Within DFT (PBEsol), Co2Pd3Pt3 in Fmmm (remark: not the ground state) is found to have a D(E) averaged from about 0.4 eV below to about 0.4 eV above E_F of 1.486 states/eV per atom and a highest spin moment of any atom of 2.074 μ_B.
Al3Pt5 in Pbam was studied in DFT (PBEsol), where its D(E) averaged from about 0.4 eV below to about 0.4 eV above E_F equals 0.287 states/eV per atom, its Hill-averaged shear modulus G_H equals 74.70 GPa, its modulus of elasticity (Hill average) equals 201.7 GPa, its Poisson's ratio (Voigt–Reuss–Hill average) equals 0.350, its polycrystalline longitudinal sound velocity equals 4.609 km s⁻¹ and its transverse elastic wave velocity in the polycrystal equals 2.214 km s⁻¹.
GeSiC2 in P3m1 was studied in DFT-LDA, where its D(E) averaged from about 0.4 eV below to about 0.4 eV above E_F equals 0.161 states/eV per atom.
Within r²SCAN+rVV10, In3Cu2Ag4Au3 in P3m1 is found to have a D(E) averaged from about 0.4 eV below to about 0.4 eV above E_F of 0.246 states/eV per atom.